We ran LDA on Ag2TeI6 (R-3) and found that its formation energy from the elements is -0.48 eV/atom.